Computed values

Task: estimate the LAK on r2SCAN geometries result for an In atom (bonded to 5 O and 1 H; to 6 O without the defect; 1.97 Å from the defect) at an O vacancy holding one H (charge -1; as H on metal; the missing O was bonded to 3 In and 1 Zn; nearest metals In at 1.7 Å, Zn at 2.0 Å, In at 2.5 Å, In at 2.7 Å and In at 2.8 Å) in low-density amorphous InGaZnO4 (5.53 g/cm³) (remark: such values missed their lab check, which had only other elements; a learned potential made the glass; it may ionize in a larger cell; metals trap two of the electrons, and in HSE06 such forms are almost never as stable as charge +1).
Answer: quadrupole coupling C_Q of ¹¹⁵In -163 MHz